DFT results

HSE gives a neutral missing O atom (3-fold site) in YTaO4 (#31) (24-atom supercell, referenced to the pure elements) a formation enthalpy of 6.46 eV.

HSE06+D3 gives HfPt2S3Se3 (Cm) a calculated direct band gap of 1.674 eV.

r²SCAN gives Ga6P5As (#115) a unit cell dimension a of 3.881 Å and a lattice constant c of 16.44 Å.

GGA-PBEsol predicts that Na4Al2Sc2Te3Se5 (Cm) (remark: doubtful: the gap is so narrow that the bands may be inverted) has a conduction-band effective mass of 0.36 m_0.

LDA gives a Mg3Y3AgZn2(10-10) slab (#189) (film thickness 6.5 Å) an electronic density of states near the Fermi level (within about 0.2 eV) of 1.182 states/eV per atom.

r²SCAN predicts that a neutral Pt antisite on the La site in La2Pt4ZnGa3 (#115) (30-site supercell) has an average nearest-neighbor outward relaxation at the defect site of -0.021 Å and a maximum atomic displacement in the host lattice of 0.212 Å.

r²SCAN gives a Sn2MnTe4(100) slab (#12) (film thickness 13.5 Å) an electronic density of states near the Fermi level (within about 0.2 eV) of 0.372 states/eV per atom, a spin polarisation in the vicinity of the Fermi level of 25.12 % and a maximum local spin moment of 3.983 μ_B.

HSE predicts that a Hf-for-Y substitution in Mg3Y3Pt2Al (#157) (1 in every 9 substituted) has an electronic density of states near the Fermi level (within about 0.4 eV) of 0.545 states/eV per atom.

GGA-PBEsol predicts that RbCdBiCl6 (#149) has a mean atomic volume of 32.7 Å3/atom.

r²SCAN predicts that LaPtAs (I41md) has a ΔEf of -1.45 eV per atom.

HSE predicts that the (100) surface of Ta4NbGe3 (I4/mcm) (10.1 Å film) has a calculated VBM–CBM gap of 0.00 eV.

GGA-PBEsol gives a S-for-Cl substitution (site 1 of 2) in Rb2VF2Cl4 (#12) (1 in every 16 substituted) an energy of substitution of 1.69 eV.